Simulation summary

Within DFT-HSE06, tetragonal SrPdP (#109) (-0.5% uniaxial strain along [100]) is found to have a DOS within ~0.2 eV of EF of 0.345 states/eV per atom, a strain energy per atom of 0.172 meV per atom and a stress along the uniaxial loading direction (positive for tension) of -0.476 GPa.
Within DFT-PBEsol, cubic KSrHgBi (#216) (remark: without LO-TO splitting) is found to have an ω_max(Γ) of 133 1/cm.
trigonal ZrTa₂Rh₉ (#164) was studied in vdW-DF3-opt2, where its DOS within ~0.4 eV of EF equals 0.698 states/eV per atom.
1T-palladium disulfide was studied in TPSS, where its DOS within ~0.2 eV of EF equals 0.303 states/eV per atom and its average electron speed at the Fermi level equals 3.876 10⁵ m/s.
orthorhombic K₄SiGeSb₄ (#23) was studied in DFT-PBEsol, where its frequency of the lowest Γ-point optical mode (negative values denote imaginary frequencies) equals 44.13 1/cm.
tetragonal ordered Nb₀.₈₇₅Ta₀.₁₂₅ (#139) was studied in DFT-PBEsol (remark: without LO-TO splitting), where its ω_max(Γ) equals 219 1/cm.
Within DFT-HSE06, Ca2Sc2O5 (C2/m) is found to have a calculated minimum direct band gap of 5.261 eV.
tetragonal ordered Hg₀.₂₅Mg₀.₇₅S (#115) was studied in DFT-PBEsol, where its θD from the mean sound velocity equals 258.1 K.